r2SCAN gives Pd4YLa in F-43m, #216 a net spin moment of 0.0 μB per atom. r2SCAN predicts that MnNi4 in I4/m has a net spin moment of 1.3 μB per atom. Experiment gives Ni0.8Mn0.2 (alloy) a saturation moment per atom of 0.43 μB (96 K, at elevated temperature, not extrapolated to 0 K, magnetization). r2SCAN predicts that Sc4Ni7Si6 in Im-3m has a net spin moment of 0.0 μB per atom. r2SCAN gives IrMnO4 in I4_1md, #109 a net spin moment of 0.0 μB per atom. r2SCAN+rVV10 gives CdI2-type SiS2 a net spin moment of 0.0 μB per atom. r2SCAN+rVV10 gives TaAgRb2Te4 in Fddd, #70 a net spin moment of 0.0 μB per atom. r2SCAN gives Pd5B3 in I4/mcm, #140 a net spin moment of 0.0 μB per atom. r2SCAN0 predicts that Hf7Sr2O16 in R-3, #148 has a net spin moment of 0.0 μB per atom. r2SCAN predicts that PdRuZr4 in P4/mmm, #123 has a net spin moment of 0.0 μB per atom. r2SCAN+U predicts that Mn2Ge3O8 in P4_332, #212 has a net spin moment of 0.0 μB per atom. r2SCAN predicts that Al5Te4Se4 in F-43m, #216 has a net spin moment of 0.0 μB per atom. r2SCAN predicts that Li2Ca2Si5O13 in P-1 has a net spin moment of 0.0 μB per atom.